Simulation summary

When orthorhombic La₃Ru₇ (#62) is calculated with GGA-PBEsol, the net moment is 0.00 μB/atom.
We ran r²SCAN on a (101)-oriented surface of orthorhombic YPtSn (#62) and found that its surface energy is 1.17 J/m2.
When monoclinic CaCd₇Al₄As₄S₈ (#8) is calculated with r2SCAN+rVV10, the net moment is 0.00 μB/atom.
When orthorhombic thorium sesquiselenide (Th₂Se₃) (#26) is calculated with r²SCAN, the net moment is 0.00 μB/atom.
We ran r²SCAN on triclinic AlGe (#2) and found that its density is 4.20 g/cm³, its energy above competing phases is 29 meV/atom, its cohesive energy is 3.71 eV/atom and its states at Fermi level is 0.21 per eV per atom.
When orthorhombic VPd₅ (#65) is calculated with r²SCAN, the bulk modulus is 183 GPa.
When rhombohedral NaSrI₃ (#148) is calculated with HSE, the computed least direct gap is 4.93 eV.
We ran r²SCAN on a (010)-oriented surface of triclinic La₃Mg₆Sb₇O₂₈ (#2) (remark: may be polar) and found that its surface energy is 1.35 J/m2.
We ran r²SCAN on cubic Mn₃AlC (#221) and found that its shear modulus is 79 GPa and its Young's modulus is 193 GPa.
When cubic Fr₂NaInCl₆ (#225) is calculated with HSEsol, the computed least direct gap is 4.54 eV, the density is 4.48 g/cm³ and the energy above competing phases is -23 meV/atom.
We ran r2SCAN+rVV10 on trigonal aluminium vanadate (AlVO₄) (#152) and found that its bulk modulus is 18 GPa.
We ran r²SCAN on NaSr6NiTi2O12 (R32) (remark: the magnetic order is undecided) and found that its net moment is 0.14 μB/atom.
We ran r2SCAN+rVV10 on monoclinic FeV₃S₄Cl₄ (#9) and found that its volume is 19.8 Å³/atom.
When cubic NiPd₆In (#225) is calculated with r²SCAN, the energy of formation is -0.20 eV/atom.
When hexagonal HgVTe₂ (#194) is calculated with r²SCAN, the volume is 28.5 Å³/atom.
When rhombohedral potassium hexachloromanganate(II) (K₄MnCl₆) (#167) is calculated with r2SCAN+U+rVV10 (remark: the magnetic order is undecided), the net moment is 0.00 μB/atom.